Simulation summary

compound & case & functional & dipole moment [D] \\
\hline
gaseous Ru(EtCp) & name: (ethylcyclopentadienyl)ruthenium & ωB97M-V without VV10//ωB97X-D3(BJ) & 1.53 \\